Within r²SCAN+rVV10 with HSE06 band edges, a vacancy on the Nb sublattice (VNb) in Ag3NbSe2S2 in Cmm2 is found to have a transition level above valence band (+1/0) of 0.26 eV, a transition level below conduction band (+1/0) of 2.03 eV, a transition level above valence band (0/-1) of 0.99 eV and a transition level below conduction band (0/-1) of 1.30 eV.
H in an interstitial position (H(i)) in Cd3ZnSe4 in P-43m was studied in r²SCAN+rVV10 with HSE06 band edges, where its transition level above valence band (+1/-1) equals 1.53 eV and its transition level below conduction band (+1/-1) equals 0.17 eV.
H in an interstitial position (H(i)) in Ba3AlF9 in Pnma was studied in HSE06, where its transition level above valence band (+1/-1) equals 5.95 eV and its transition level below conduction band (+1/-1) equals 3.00 eV.
Within r²SCAN+rVV10 with HSE06 band edges, S on the As site (SAs) in ScAsS3 in Pnma is found to have a transition level above valence band (+1/0) of 0.57 eV, a transition level below conduction band (+1/0) of 1.02 eV, a transition level above valence band (0/-1) of 0.71 eV and a transition level below conduction band (0/-1) of 0.88 eV.
Fe on Li's site in LiPrO2 in P21/c was studied in HSE06 (remark: 4f levels left out), where its transition level above valence band (+2/+1) equals 1.87 eV, its transition level below conduction band (+2/+1) equals 3.09 eV, its transition level above valence band (+1/0) equals 3.50 eV, its transition level below conduction band (+1/0) equals 1.46 eV, its transition level above valence band (0/-1) equals 4.47 eV and its transition level below conduction band (0/-1) equals 0.49 eV.
An Al-on-Si substitution (AlSi) in cadmium silicon phosphide in I-42d was studied in HSE06 (remark: further charges may be stable), where its transition level above valence band (+1/-1) equals 0.16 eV and its transition level below conduction band (+1/-1) equals 1.85 eV.
Ti on Al's site in Al2O3 in Pna21 (site 4a at 0.17 0.03 0) was studied in HSE06, where its transition level above valence band (+1/0) equals 3.84 eV, its transition level below conduction band (+1/0) equals 3.16 eV, its transition level above valence band (0/-1) equals 6.15 eV and its transition level below conduction band (0/-1) equals 0.85 eV.
Within r²SCAN with HSE06 band edges, Si vacancy in diopside (CaMgSi2O6) in C2/c is found to have a transition level above valence band (-1/-2) of 3.93 eV, a transition level below conduction band (-1/-2) of 3.08 eV, a transition level above valence band (-2/-3) of 3.98 eV, a transition level below conduction band (-2/-3) of 3.03 eV, a transition level above valence band (-3/-4) of 4.59 eV and a transition level below conduction band (-3/-4) of 2.42 eV.
A Cr-on-Ga substitution (CrGa) in Ga7AlO12 in P-1 (crystallographic site 2i, (x, y, z) = (0.09, 0.09, 0.7)) was studied in HSE06, where its transition level above valence band (+3/+2) equals 0.04 eV, its transition level below conduction band (+3/+2) equals 4.33 eV, its transition level above valence band (+2/+1) equals 0.85 eV, its transition level below conduction band (+2/+1) equals 3.53 eV, its transition level above valence band (+1/0) equals 2.64 eV and its transition level below conduction band (+1/0) equals 1.74 eV.
A vacancy on the F sublattice (VF) in alpha-yttrium fluorosulfide in P4/nmm was studied in HSE06, where its transition level above valence band (+1/0) equals 2.26 eV and its transition level below conduction band (+1/0) equals 0.02 eV.
Within HSE06, a vacancy on the P sublattice (VP) in Rb4Th2(P2Se6)3 in P-1 (crystallographic site 2i, (x, y, z) = (0.22, 0.09, 0.85)) is found to have a transition level above valence band (+1/-1) of 1.30 eV and a transition level below conduction band (+1/-1) of 1.03 eV.
A W–O defect pair (W(Hf)–O(i)) in monoclinic hafnia was studied in PBE0 (remark: W_Hf–O_i(-2) is lower with its parts further apart; the host may rearrange around W_Hf–O_i(-3)), where its transition level above valence band (-2/-3) equals 5.08 eV.